First-principles data

r2SCAN+U+rVV10 gives BiMnCl6 (C2) a net magnetization of 0.22 T. r2SCAN with HSE06 band edges gives a sulfur-on-fluorine substitution in fluoroperovskite caesium calcium fluoride (under the most favorable growth conditions for the defect) (remark: further charges may be stable) a defect formation energy of the +3 charge state for EF at the valence band edge of -4.88 eV, a defect formation energy of the +2 charge state for EF at the valence band edge of -3.08 eV, a defect formation energy of the +1 charge state for EF at the valence band edge of -0.59 eV, a defect formation energy of the 0 charge state for EF at the valence band edge of 2.66 eV and a defect formation energy of the -1 charge state for EF at the valence band edge of 7.64 eV.